At the G0W0@ωB97X-D3(BJ)//ωB97X-D3(BJ) level, gaseous AlBr3(PMe3) (name: tribromo(trimethylphosphine)aluminium) (remark: not checked against measurements) shows a binding energy of occupied level 2 (counted from the highest, with levels of like energy grouped) of 10.3 eV, a binding energy of occupied level 3 (counted from the highest, with levels of like energy grouped) of 10.6 eV, a binding energy of occupied level 4 (counted from the highest, with levels of like energy grouped) of 11.8 eV, a binding energy of occupied level 5 (counted from the highest, with levels of like energy grouped) of 13.3 eV, a binding energy of occupied level 6 (counted from the highest, with levels of like energy grouped) of 14.2 eV and a binding energy of occupied level 7 (counted from the highest, with levels of like energy grouped) of 14.8 eV.
At the HSE06 on r2SCAN geometries level, an O atom (bonded to 1 In, 1 Ga and 2 Zn; to 2 In, 1 Ga and 2 Zn without the defect; 2.71 Å from the defect) at interstitial H (charge -1; as a hydroxyl; nearest metals Ga at 2.4 Å, Zn at 2.5 Å, In at 2.6 Å, In at 2.8 Å and In at 2.9 Å) in amorphous In-Ga-Zn oxide (In:Ga:Zn = 3:1:1) (remark: such values missed their lab check; a learned potential made the glass; it may ionize in a larger cell; metals trap two of the electrons, and in HSE06 such forms are almost never as stable as charge +1; includes a lasting rearrangement of the glass) shows a quadrupole coupling C_Q of ¹⁷O of 2.50 MHz.
At the LAK on r2SCAN geometries level, an O atom (bonded to 1 Ga and 2 Zn at 1.82 to 1.93 Å) in amorphous In-Ga-Zn oxide (In:Ga:Zn = 3:2:1) (defect-free, quenched sample 4) (remark: such values missed their lab check; a learned potential made the glass) shows a quadrupole coupling C_Q of ¹⁷O of -3.59 MHz.
According to r2SCAN-D4//ωB97X-D3(BJ), the gas-phase ion-pair formation e⁻ + Ta(NtBu)(NMe2)3 → Ta(NtBu)(NMe2)2⁻ + NMe2⁺ (rearranged) + e⁻ (remark: not checked against measurements) has a thermochemical threshold energy at 0 K of 9.31 eV.
According to LAK on r2SCAN geometries, a Zn atom (bonded to 4 O at 1.97 to 2.04 Å) in amorphous indium zinc oxide with an atomic In:Zn ratio of 2:1 (sample 8, generated by quenching, no defect introduced) (remark: such values missed their lab check; a learned potential made the glass) has a quadrupole coupling C_Q of ⁶⁷Zn of 31.6 MHz.
According to r2SCAN with HSE06 band edges, a silver substitutional on yttrium (Ag_Y) in yttrium aluminum nitride YAl₃N₄ in Cm, monoclinic (ordered alloy, chemical potentials referenced to the elemental phases) (remark: not checked against measurements) has a formation energy with Fermi level in mid gap of 5.98 eV and a most stable charge with Fermi level in mid gap of -1 e.
According to PBEsol (partly with r2SCAN force constants) + T-matrix, Cr on C's site in 3C-SiC in F-43m (charge +2, 2 unpaired electrons, Cr relaxed off the site, like an interstitial beside a vacancy) (remark: not checked against measurements; the defect's scattering is probably a little low; a charged defect's resonance can depend on the cell's size; leaves out scattering by the defect's spin or reorientation; from a small supercell, whose images affect the defect strongly; the force constants are rough; sensitive to a small gap between the defect's levels) has a lowest resonant phonon-scattering frequency (sharp or broad, from the scattering phase shifts) of 3.1 THz.
At the PBEsol level, a 5-atom Fe cluster on bare rutile TiO2(110) (unreacted with the surface) (remark: the same calculation in r2SCAN+rVV10 missed its lab check; depends on the slab's thickness) shows an energy of the heaped or upright form less the flat-lying form of -0.54 eV.